{"formula": "Y2TaS5", "sg": "C2/m", "xc": "r2SCAN+rVV10", "net magnetic moment [μB/atom]": 0.00}
{"formula": "Y₂GaP₃", "sg": "P3m1", "xc": "r2SCAN+rVV10", "volume [Å³/atom]": 21.9}
{"formula": "HfBe₂B₁₀", "sg": "Cmce", "xc": "DFT (r2SCAN)", "density [g/cm³]": 4.69, "energy above competing phases [meV/atom]": 339, "cohesive energy [eV/atom]": 5.82, "states at Fermi level [per eV per atom]": 0.19}
{"formula": "BaRhO₃", "sg": "Pnma", "xc": "DFT (r2SCAN)", "formation energy [eV/atom]": -1.88}
{"formula": "Cs2AuI", "sg": "Fm-3m", "case": "gap: G0W0, wavelength: 589, thickness: 500", "xc": "an independent-particle absorption spectrum (r2SCAN, shifted to G0W0's gap)", "computed height of the onset of absorption above the band gap [eV]": 0.16, "refractive index at 589 nm": 1.94, "birefringence at 589 nm": 0.000}
{"formula": "CsYMo₂O₈", "sg": "Pccm", "xc": "r2SCAN+rVV10", "computed band gap [eV]": 3.93}
{"formula": "Tl₂Te₃O₇", "sg": "P1̄", "xc": "hybrid DFT (HSE06)", "computed least direct gap [eV]": 3.69}
{"formula": "LiCr₄Se₅", "sg": "I4/m", "xc": "r2SCAN+rVV10", "computed band gap [eV]": 0.00}
{"formula": "ScTiNbO6", "sg": "P-421m", "case": "no spin", "xc": "DFT (r2SCAN)", "formation energy [eV/atom]": -3.31}
{"formula": "HfGeF₈", "sg": "Pbcm", "xc": "r2SCAN+rVV10", "net magnetic moment [μB/atom]": 0.00}
{"formula": "Fe2SBr2", "sg": "C2/m", "xc": "r2SCAN+rVV10", "volume [Å³/atom]": 22.5}
{"formula": "Ag3ScO3", "sg": "P-1", "xc": "DFT (r2SCAN)", "volume [Å³/atom]": 14.7}
{"formula": "Mo2N3", "sg": "Cmc21", "case": "(001) surface", "xc": "DFT (r2SCAN)", "surface energy [J/m2]": 0.60}
{"formula": "CuCrTiO₄", "sg": "P2/m", "xc": "r2SCAN+U", "largest atomic moment [μB]": 2.42, "magnetisation [T]": 0.00, "lead of parallel spins over the best other order [meV per magnetic atom]": -6}
{"formula": "Ba2RuO6", "sg": "Cmcm", "xc": "DFT (r2SCAN)", "net magnetic moment [μB/atom]": 0.00}
{"formula": "NaMnAlO₃", "sg": "R3m", "xc": "r2SCAN+U", "largest atomic moment [μB]": 3.80, "magnetisation [T]": 0.00, "lead of parallel spins over the best other order [meV per magnetic atom]": -299}
{"formula": "Lu₂Fe₃Ru", "sg": "P6₃/mmc", "xc": "DFT (r2SCAN)", "largest atomic moment [μB]": 2.69, "magnetisation [T]": 0.81, "size of the spin polarisation at Fermi level [%]": 47, "lead of parallel spins over the best other order [meV per magnetic atom]": 16}
{"formula": "CrFe₇Be₁₅Si", "sg": "R3m", "xc": "DFT (r2SCAN)", "volume [Å³/atom]": 8.9}
{"formula": "ZrOs₈B", "sg": "P3̄1m", "xc": "DFT (r2SCAN)", "volume [Å³/atom]": 14.0}
{"formula": "GaAlO₃", "sg": "R3c", "xc": "DFT (r2SCAN)", "volume [Å³/atom]": 9.0}
{"formula": "ReIr(011) slab", "sg": "Pmma", "xc": "DFT (r2SCAN)", "work function [eV]": 5.01}
{"formula": "MoGe₃P₅", "sg": "P3̄m1", "xc": "r2SCAN+rVV10", "computed band gap [eV]": 0.09}
{"formula": "FePd₂Be₃", "sg": "P4/mmm", "xc": "DFT (r2SCAN)", "density [g/cm³]": 7.68, "energy above competing phases [meV/atom]": 68, "cohesive energy [eV/atom]": 4.42, "states at Fermi level [per eV per atom]": 0.32}
{"formula": "Co2N", "sg": "Cmmm", "xc": "DFT (PBEsol)", "net magnetic moment [μB/atom]": 0.38}